DFT results

AgGeTe4 (No. 11) | r2SCAN+rVV10 | occupied Te 5s band centre relative to EF -11.26 eV | tellurium 5p occupation number per atom 4.1 | occupied Te 5p band centre relative to EF -2.90 eV
olivine-type Mn2GeTe4 | r2SCAN+rVV10 | occupied Te 5s band centre relative to EF -11.47 eV | tellurium 5p occupation number per atom 4.6 | occupied Te 5p band centre relative to EF -3.01 eV